formula	functional	shortest distance to an Ag atom at the most stable adsorption site [Å]	vertical adatom height in the most favourable adsorption site, referenced to the clean surface's outermost atom [Å]	Bader charge in the most favourable adsorption site [e]	absolute Hirshfeld spin moment of the adatom at its most stable site [Bohr magnetons]
single Au adatom on the Ag(110) surface	r²SCAN+rVV10	2.69	1.21	-0.35	0.00